{"formula": "Hf2CN4", "sg": "P-3m1", "case": "+2% biaxial strain in the (0001) plane", "xc": "r²SCAN", "conduction-band effective mass [mₑ]": 0.91}
{"formula": "SrMgPF", "sg": "P4/nmm", "xc": "rev-vdW-DF2", "conduction-band effective mass [mₑ]": 0.44}
{"formula": "Ba2PdTe", "sg": "R-3m", "xc": "r²SCAN+rVV10", "conduction-band effective mass [mₑ]": 0.28}
{"formula": "C2HgN2", "sg": "I-42d", "case": "at 4 GPa", "xc": "r²SCAN+D3(BJ)", "remark": "doubtful", "conduction-band effective mass [mₑ]": 1.12}
{"formula": "C8H7IO2Ru", "sg": "P-1", "xc": "HSE06+D3(BJ)", "conduction-band effective mass [mₑ]": 2.09}
{"formula": "Ba2MnP2O8", "sg": "C2/m", "case": "+1.6% biaxial strain in the (001) plane", "xc": "HISS", "conduction-band effective mass [mₑ]": 0.83}
{"formula": "Sr2CaSe3", "sg": "Cmcm", "case": "+1.12% shear strain between [001] and [010]", "xc": "PBEsol", "remark": "doubtful", "conduction-band effective mass [mₑ]": 0.50}
{"formula": "Li2Ba2SbBi", "sg": "P-6m2", "xc": "r²SCAN", "conduction-band effective mass [mₑ]": 0.37}
{"formula": "InSiO3", "sg": "P-31m", "case": "-3% uniaxial strain along [1-100]", "xc": "LDA", "conduction-band effective mass [mₑ]": 0.32}
{"formula": "CuAgPO3", "sg": "Pc", "xc": "PBEsol", "conduction-band effective mass [mₑ]": 2.09}
{"formula": "C4H8N10O8", "sg": "P-1", "case": "+1.6% biaxial strain in the (010) plane, other dimensions held", "xc": "r²SCAN+rVV10", "remark": "doubtful", "conduction-band effective mass [mₑ]": 4.70}
{"formula": "MgCd4Zn3S8", "sg": "P3m1", "case": "+1.6% uniaxial strain along [0001]", "xc": "GAM", "conduction-band effective mass [mₑ]": 0.21}
{"formula": "Zr3Pt2NiGe3", "sg": "P3m1", "case": "on the lattice of Ti3Pt2NiGe3", "xc": "HSE06", "conduction-band effective mass [mₑ]": 0.91}
{"formula": "NaBiTi2O6 (sodium bismuth titanate)", "sg": "C2/m", "xc": "r²SCAN", "conduction-band effective mass [mₑ]": 1.61}
{"formula": "SiTe (silicon monotelluride)", "sg": "Cmc2_1", "case": "-0.75% uniaxial strain along [001]", "xc": "r²SCAN+rVV10", "conduction-band effective mass [mₑ]": 0.22}
{"formula": "Ge2Sn3ZnO6", "sg": "P4mm", "xc": "rVV10", "conduction-band effective mass [mₑ]": 0.68}
{"formula": "SbPbF7", "sg": "P-1", "case": "at 4 GPa", "xc": "rVV10", "conduction-band effective mass [mₑ]": 1.23}
{"formula": "MgHgZnCdS4", "sg": "Cm", "xc": "r²SCAN", "conduction-band effective mass [mₑ]": 0.16}
{"formula": "wolframite-type indium vanadate", "case": "+2% biaxial strain in the (100) plane, other dimensions held", "xc": "optB88-vdW", "conduction-band effective mass [mₑ]": 1.82}
{"formula": "Pb2Cd2SnSe5", "sg": "P-1", "case": "at 2 GPa", "xc": "r²SCAN", "conduction-band effective mass [mₑ]": 0.32}
{"formula": "Cs3RbNa2BiAs", "sg": "P3m1", "xc": "r²SCAN", "conduction-band effective mass [mₑ]": 0.15}
{"formula": "MgZnSn2P4O16", "sg": "C2/m", "case": "+3% biaxial strain in the (001) plane, other dimensions held", "xc": "PBEsol", "conduction-band effective mass [mₑ]": 0.47}
{"formula": "Ba4Ga6O12S", "sg": "I-43m", "xc": "mBJ", "conduction-band effective mass [mₑ]": 0.54}
{"formula": "C16H11N3", "sg": "P-1", "case": "at 3 GPa", "xc": "rVV10", "conduction-band effective mass [mₑ]": 4.05}